Simulation summary

Compound & Symmetry & Theory & Remark & Energy of mixing ΔE_mix (reference states: Zn5SeTe4 and Hg5SeTe4, both in space group I-4) [meV/atom] \\
\hline
Hg1 Se1 Te4 Zn4 & P1 & MS1 & doubtful: it includes the strain energy of another functional's geometry & 5.189 \\